DFT results

At the vdW-DF3-opt2 level, trigonal Be3SnS2Te2 in P3m1 (P = 6 GPa) shows a mean density of states in a window of roughly ±0.2 eV centred on E_F of 0.202 states/eV per atom.
According to r2SCAN+D3(BJ), tetragonal Zn5Cu4 in I4/mmm (P = 16 GPa) has a mean density of states in a window of roughly ±0.2 eV centred on E_F of 0.195 states/eV per atom.
According to r2SCAN, trigonal BaLaZn2Si2 in P-3m1 (+2% biaxial (0001) strain at constant perpendicular cell length) has a mean density of states in a window of roughly ±0.2 eV centred on E_F of 0.532 states/eV per atom, an elastic strain energy of 9.703 meV/atom and a mean biaxial stress (tension positive) of 3.022 GPa.
According to HSEsol, Cu3Au-type PdCu3 has a mean density of states in a window of roughly ±0.2 eV centred on E_F of 0.285 states/eV per atom and an average Fermi velocity of 9.030 10⁵ m/s.
At the r2SCAN+rVV10 level, SrAu2GeS2Se2 in C2 (on the lattice of SrAg2GeS2Se2) shows a mean density of states in a window of roughly ±0.2 eV centred on E_F of 0.022 states/eV per atom.
According to PBEsol, tetragonal Ca2InGaP2 in P4mm (P = 3 GPa) has a mean density of states in a window of roughly ±0.2 eV centred on E_F of 0.267 states/eV per atom.
At the PBEsol level, trigonal LaY2NC2 in P-3m1 shows a mean density of states in a window of roughly ±0.2 eV centred on E_F of 1.087 states/eV per atom.
According to SCAN+rVV10, Ta2Al in P63/mmc has a mean density of states in a window of roughly ±0.2 eV centred on E_F of 0.625 states/eV per atom.
According to SCAN, tetragonal Pb2SnGeP4 in I-4 (constrained to the Cd2SnGeP4 lattice) has a mean density of states in a window of roughly ±0.2 eV centred on E_F of 0.287 states/eV per atom.
At the HSE06 level, orthorhombic In3Al2NAs4 in Imm2 shows a mean density of states in a window of roughly ±0.2 eV centred on E_F of 0.009 states/eV per atom.
At the BEEF-vdW level, rhombohedral AgInSn in R-3m (constrained to the AgAuSn lattice) shows a mean density of states in a window of roughly ±0.2 eV centred on E_F of 0.421 states/eV per atom.
At the N12 level, In3GaN2As2 in Cmm2 shows a mean density of states in a window of roughly ±0.2 eV centred on E_F of 0.167 states/eV per atom.
According to WC, trigonal InSnSb in P3m1 (uniaxially strained by +1.5% along [0001], zero transverse strain) has a mean density of states in a window of roughly ±0.2 eV centred on E_F of 0.403 states/eV per atom and an average Fermi velocity of 8.509 10⁵ m/s.
At the HISS level, InB3As2SbP in Pm shows a mean density of states in a window of roughly ±0.2 eV centred on E_F of 0.136 states/eV per atom.
According to HSE06, Hf2SnSb3 in P-4m2 (+2.25% biaxial strain in the (100) plane) has a mean density of states in a window of roughly ±0.2 eV centred on E_F of 0.318 states/eV per atom, an elastic strain energy of 11.63 meV/atom and a mean biaxial stress (tension positive) of 3.340 GPa.
According to r2SCAN+D3(BJ), tetragonal ZnLa2N2 in I4/mmm has a mean density of states in a window of roughly ±0.2 eV centred on E_F of 0.337 states/eV per atom.